Computed values

According to WC, CoFe [Pm-3m] has a net magnetization of 2.22 μB per atom. As measured, it has a saturation moment per atom of 2.5 μB (0 K).
According to DFT-PBE, ordered Mg<sub>0.6</sub>Zn<sub>0.4</sub>O [I4/mmm] (pressurized to 20 GPa) has a hole conductivity effective mass (directional harmonic mean) of 0.822 m₀.